First-principles data

BiBO3 (space group P21/c), (001) surface, 7.9 Å film; MACE-MPA-0+D3(BJ) (machine-learned potential); surface energy per unit area: 0.7 J/m²
Zn4STe3 (space group I-42m); PBEsol+D3; calculated minimum direct band gap: 1.307 eV